Calculated properties

compound & symmetry & case & method & remark & result & experimental value \\
\hline
LaRhAsF & P4/nmm & (101)-oriented surface, 7.3 Å thin film & HSE12s & - & electron affinity 2.87 eV & - \\
zinc-blende ZnS & - & beryllium-on-zinc substitution (Be$_{\mathrm{Zn}}$), 1 out of 16 & DD-PBE0 & - & calculated widest gap near the Fermi level 3.535 eV; calculated gap between filled and empty levels 3.535 eV & undoped ZnS (zinc blende, F-43m): band gap 3.7 eV \\
palmierite-type Ba$_3$Nb$_2$O$_8$ & - & indium-on-niobium substitution (In$_{\mathrm{Nb}}$), 1 out of 4 & mBEEF & - & net spin moment of the cell 2 μB; largest spin moment on one atom 0.539 μB & - \\
InSnSb$_2$ & R$\bar{3}$m & gallium-on-indium substitution (Ga$_{\mathrm{In}}$), 1 out of 7 & optB86b-vdW & - & density of states within about 0.4 eV of the Fermi level 0.524 states/eV per atom & - \\
HfIrCoAl & F$\bar{4}$3m & (110)-oriented surface, 8.7 Å thin film & HISS & - & magnetic moment 0.28 μB per atom & - \\
perovskite gadolinium scandate & - & - & optB88-vdW+U & - & magnetic moment 1.40 μB per atom & - \\
Zr$_2$TaFe & P4mm & (110)-oriented surface, 4.4 Å thin film & hybrid DFT (HSE06) & doubtful: it includes the strain energy of another functional's geometry & surface energy 1.77 J/m² & - \\
IrCoCuSi & F-43m & Au substituting for Cu, 1 in 8 & DFT (PBEsol) & - & density of states within about 0.4 eV of the Fermi level 0.741 states/eV per atom & - \\
In$_3$Al$_2$P$_3$Sb$_2$ & R3m & (11$\bar{2}$0)-oriented surface, 8.4 Å thin film & hybrid DFT (HSE06) & doubtful: it includes the strain energy of another functional's geometry & surface energy 0.50 J/m² & - \\
Hg$_3$S$_2$Se & Cmc2$_1$ & (010)-oriented surface, 7.3 Å thin film & DFT (r2SCAN) & - & mean distance to the nearest neighbour 2.511 Å; distance between the film's outermost nuclei 5.478 Å; shortest distance between two atoms 2.438 Å & - \\
Cd2STe & R3m & - & DFT (r2SCAN) & - & lattice constant a 4.393 Å; lattice constant c 86.32 Å & - \\
(11$\bar{2}$0)-oriented trigonal K$_{5}$P$_{2}$Rb surface & P3m1, trigonal & 11.3 Å slab & HISS & - & ionization energy 2.41 eV & - \\